Computed values

## LiNbO2 (lithium niobite) (P63/mmc, No. 194)
r2SCAN+rVV10 results
rigidity modulus: 116 GPa
Young's modulus of elasticity: 284 GPa

## RaZnBi2 (I4/mmm, No. 139)
r2SCAN+rVV10 results
rigidity modulus: 22 GPa
Young's modulus of elasticity: 55 GPa

## cubic copper diselenide
DFT (r2SCAN) results
rigidity modulus: 29 GPa
Young's modulus of elasticity: 77 GPa

## Sn3(PO4)2 (tin(II) phosphate) (P21/c, No. 14)
DFT (r2SCAN) results
rigidity modulus: 12 GPa
Young's modulus of elasticity: 29 GPa

## ScNb4C4 (I4/m)
DFT (r2SCAN) results
rigidity modulus: 158 GPa
Young's modulus of elasticity: 384 GPa

## HgPt2Te3 (P-3m1, No. 164)
r2SCAN+rVV10 results
rigidity modulus: 24 GPa
Young's modulus of elasticity: 63 GPa

## Pm2Au5 (Ibam, No. 72)
DFT (r2SCAN) results
rigidity modulus: 21 GPa
Young's modulus of elasticity: 58 GPa

## Ca3GaN3 (C2/m, No. 12)
DFT (r2SCAN) results
rigidity modulus: 48 GPa
Young's modulus of elasticity: 123 GPa